InAlBaSe<sub>2</sub>Te<sub>2</sub> (Ama2) by PET-MAD-S 1.6 (machine-learned potential) => polycrystalline transverse sound velocity 1.633 km s⁻¹, θ<sub>D</sub>^el 166.6 K
V<sub>2</sub>ScLaO<sub>8</sub> (I-4m2) by PBEsol => polycrystalline transverse sound velocity 3.122 km s⁻¹, θ<sub>D</sub>^el 441.3 K
Ga<sub>4</sub>Se<sub>2</sub>Te<sub>3</sub>S (P1) by PBEsol => polycrystalline transverse sound velocity 1.889 km s⁻¹, θ<sub>D</sub>^el 207.1 K
In4Al2PAs5 (P3m1) by PBEsol => polycrystalline transverse sound velocity 2.477 km s⁻¹, θ<sub>D</sub>^el 278.3 K
Cu<sub>3</sub>Al (Pmmm) by r2SCAN => polycrystalline transverse sound velocity 2.500 km s⁻¹, θ<sub>D</sub>^el 364.5 K
LiNa<sub>3</sub>Cl<sub>2</sub>I<sub>2</sub> (C2) by PBEsol => polycrystalline transverse sound velocity 0.971 km s⁻¹, θ<sub>D</sub>^el 102.7 K
Rb<sub>6</sub>Cl<sub>2</sub>I<sub>3</sub>Br (C2) by MACE-MPA-0 (machine-learned potential) => polycrystalline transverse sound velocity 1.358 km s⁻¹, θ<sub>D</sub>^el 126.8 K
LiSr (P4/mmm) by PBEsol => polycrystalline transverse sound velocity 1.883 km s⁻¹, θ<sub>D</sub>^el 187.3 K
Be<sub>2</sub>SiGeP<sub>3</sub>Sb (P1) by MACE-MPA-0 (machine-learned potential) => polycrystalline transverse sound velocity 3.415 km s⁻¹, θ<sub>D</sub>^el 423.7 K
Co<sub>4</sub>Cr<sub>3</sub>Ge<sub>2</sub> (P-3m1) by PBEsol => polycrystalline transverse sound velocity 2.930 km s⁻¹, θ<sub>D</sub>^el 437.7 K
AlCuPtRu (Pmmm) by PBEsol => polycrystalline transverse sound velocity 2.692 km s⁻¹, θ<sub>D</sub>^el 380.3 K
Rb<sub>2</sub>SiP<sub>2</sub> (Ibam) by PBEsol => polycrystalline transverse sound velocity 1.979 km s⁻¹, θ<sub>D</sub>^el 213.8 K
Ru<sub>4</sub>Sr<sub>2</sub>Ge<sub>2</sub>AsP (Amm2) by MACE-MPA-0 (machine-learned potential) => polycrystalline transverse sound velocity 2.600 km s⁻¹, θ<sub>D</sub>^el 318.1 K
LiNa<sub>3</sub>Rb<sub>2</sub>H<sub>6</sub> (C2) by PBEsol => polycrystalline transverse sound velocity 2.492 km s⁻¹, θ<sub>D</sub>^el 320.6 K
Nb6SnIr (Pm-3) by PBEsol => polycrystalline transverse sound velocity 2.866 km s⁻¹, θ<sub>D</sub>^el 369.0 K
Cd<sub>3</sub>Be<sub>2</sub>SeS<sub>4</sub> (Cm) by PBEsol => polycrystalline transverse sound velocity 2.452 km s⁻¹, θ<sub>D</sub>^el 299.1 K
HgCd<sub>5</sub>S<sub>4</sub>Se<sub>2</sub> (C2) by r2SCAN+D3(BJ) => polycrystalline transverse sound velocity 1.726 km s⁻¹, θ<sub>D</sub>^el 200.2 K
CoReB<sub>2</sub> (Amm2) by HSEsol => polycrystalline transverse sound velocity 3.599 km s⁻¹, θ<sub>D</sub>^el 582.9 K
CdPb3SSeTe2 (Cm) by PBEsol => polycrystalline transverse sound velocity 1.597 km s⁻¹, θ<sub>D</sub>^el 169.5 K
Cd<sub>4</sub>BeSSe<sub>4</sub> (Imm2) by PBEsol => polycrystalline transverse sound velocity 1.864 km s⁻¹, θ<sub>D</sub>^el 213.9 K
ScInNa<sub>2</sub>SeS<sub>3</sub> (Pm) by PBEsol => polycrystalline transverse sound velocity 2.806 km s⁻¹, θ<sub>D</sub>^el 336.3 K
GaAl<sub>2</sub>BAs<sub>4</sub> (Pmm2) by PET-OMAD-S (machine-learned potential) => polycrystalline transverse sound velocity 3.196 km s⁻¹, θ<sub>D</sub>^el 387.4 K
AgSrI<sub>6</sub> (P-1) by PBEsol => polycrystalline transverse sound velocity 0.899 km s⁻¹, θ<sub>D</sub>^el 85.82 K
Mg<sub>4</sub>Sr<sub>4</sub>Si<sub>3</sub>Ge (Pm) by PET-OMAD-S (machine-learned potential) => polycrystalline transverse sound velocity 3.114 km s⁻¹, θ<sub>D</sub>^el 350.8 K